Computed values

When the (Si_N–v_N) defect complex in beta-Si3N4 (at N sites with 3 Si neighbors (average 1.73 Å) and 3 Si neighbors (average 1.74 Å), spin moment 0 μB in the 0 charge state and 1 μB in the -1 charge state, with the -1 charge state in a metastable structure) is calculated with HSE06 (remark: one charge is never the lowest (negative U); such barriers missed their lab check, and real ones can be far lower), the classical e⁻ capture barrier (CCD curve crossing, q_initial = 0) is 0.69 eV and the Marcus-theory energy barrier to electron capture, initial charge 0 is 0.55 eV.

We ran DD-r²SCAN on the (v_C–v_Si) defect complex in 4H-SiC in P6_3mc, No. 186 (on a hexagonal Si lattice site and a quasi-cubic C lattice site, total spin moment 1 μB in the +1 charge state and 2 μB in the 0 charge state) (remark: the spin is unsure; may be a broken-symmetry spin state; such barriers missed their lab check, and real ones can be far lower) and found that its classical hole capture barrier at charge 0 from the configuration coordinate diagram is 0.92 eV and its Marcus hole-capture barrier, q = 0 is 0.88 eV.

When Ge_Si in alpha-quartz SiO2 (spin magnetic moments of 0 and 1 μB in charge states 0 and -1, respectively) is calculated with r2SCAN (remark: the same atoms are lower as another defect; one vibration describes it poorly; from an extrapolated curve; such barriers missed their lab check, and real ones can be far lower), the classical e⁻ capture barrier (CCD curve crossing, q_initial = 0) is 0.50 eV, the Marcus-theory energy barrier to electron capture, initial charge 0 is 0.47 eV and the Marcus hole-capture barrier, q = -1 is 1.18 eV.

When interstitial Al in diamond cubic Si in Fd-3m (net spin 1 μB at charge +2 and 0 μB at charge +1) is calculated with DD-r²SCAN (remark: such barriers missed their lab check, and real ones can be far lower), the classical hole capture barrier at charge +1 from the configuration coordinate diagram is 0.80 eV and the Marcus hole-capture barrier, q = +1 is 0.92 eV.

We ran HISS on a vacancy of O next to a vacancy of O in beta-Ga2O3 in C2/m (on the O site with 3 Ga neighbours at a mean 1.87 Å and the O site with 3 Ga neighbours at a mean 1.87 Å, net spin 1 μB at charge +1 and 0 μB at charge 0, in a metastable form at charge +1) (remark: one charge is never the lowest (negative U); the host also self-traps holes; from an extrapolated curve; such barriers missed their lab check, and real ones can be far lower) and found that its classical hole capture barrier at charge 0 from the configuration coordinate diagram is 0.33 eV.

We ran HSE06 on W on Ga's site in wurtzite GaN in P63mc (net spin 1 μB at charge +2 and 2 μB at charge +1) (remark: such barriers missed their lab check, and real ones can be far lower) and found that its classical e⁻ capture barrier (CCD curve crossing, q_initial = +2) is 0.21 eV, its Marcus-theory energy barrier to electron capture, initial charge +2 is 0.18 eV and its Marcus hole-capture barrier, q = +1 is 0.65 eV.

When Lu_Hf in HfO2 in Pca2_1, No. 29 (spin magnetic moments of 1 and 0 μB in charge states 0 and -1, respectively) is calculated with r2SCAN (remark: the same atoms are lower as another defect; from an extrapolated curve; such barriers missed their lab check, and real ones can be far lower), the classical hole capture barrier at charge -1 from the configuration coordinate diagram is 0.14 eV and the Marcus hole-capture barrier, q = -1 is 0.16 eV.

When O on N's site in BN in F-43m (net spin 0 μB at charge +1 and 1 μB at charge 0) is calculated with DD-r²SCAN (remark: one charge is never the lowest (negative U); from an extrapolated curve; such barriers missed their lab check, and real ones can be far lower), the classical e⁻ capture barrier (CCD curve crossing, q_initial = +1) is 0.02 eV and the Marcus-theory energy barrier to electron capture, initial charge +1 is 0.02 eV.

When Ge on N's site in wurtzite AlN in P63mc (net spin 1 μB at charge 0 and 0 μB at charge -1) is calculated with r2SCAN (remark: such barriers missed their lab check, and real ones can be far lower), the classical e⁻ capture barrier (CCD curve crossing, q_initial = 0) is 1.15 eV, the Marcus-theory energy barrier to electron capture, initial charge 0 is 1.15 eV and the Marcus hole-capture barrier, q = -1 is 1.13 eV.

When a vacancy of Ge next to interstitial F in diamond-cubic Ge in Fd-3m (net spin 0 μB at charge +1 and 1 μB at charge 0) is calculated with HSE06 (remark: the carrier changes its orbital on the way; from an extrapolated curve; such barriers missed their lab check, and real ones can be far lower), the classical e⁻ capture barrier (CCD curve crossing, q_initial = +1) is 0.61 eV.

We ran DD-r²SCAN on Mn on Hf's site in HfZrO4 in Pc (net spin 3 μB at charge 0 and 4 μB at charge -1) (remark: the host also self-traps holes; such barriers missed their lab check, and real ones can be far lower) and found that its classical hole capture barrier at charge -1 from the configuration coordinate diagram is 0.20 eV and its Marcus hole-capture barrier, q = -1 is 0.07 eV.

We ran HSE06 on Hg_Zr in monoclinic ZrO2 in P2_1/c, No. 14 (net spin moment: 0 μB for charge 0, 1 μB for charge -1, metastable defect configuration for charge 0) (remark: a lower electronic state was found; one charge is never the lowest (negative U); the host also self-traps holes; such barriers missed their lab check, and real ones can be far lower) and found that its classical hole capture barrier at charge -1 from the configuration coordinate diagram is 0.00 eV and its Marcus hole-capture barrier, q = -1 is 0.01 eV.